Calculated properties

Within HSEsol, Li2BaSnSTeSe2 [Cm] is found to have a calculated smallest direct gap of 2.210 eV. Within HSE06, La5AgS8 [I-4] (+0.8% biaxial strain in the (100) plane) is found to have a calculated smallest direct gap of 2.791 eV, a strain-induced change in total energy of 0.670 meV/atom and a direction-averaged in-plane stress σip (positive for tension) of 0.901 GPa. 36H-silicon carbide (+6.75% shear strain between [0001] and [11-20]) was studied in HSE06, where its calculated smallest direct gap equals 3.640 eV, its strain-induced change in total energy equals 25.21 meV/atom and its stress in shear equals 11.57 GPa. Experimentally, unstrained SiC (3C, F-43m) has a smallest direct gap of 6.0 eV (298 K). Within MS-PBEl, Ba2HfSTe2Se [Immm] is found to have a calculated smallest direct gap of 0.459 eV.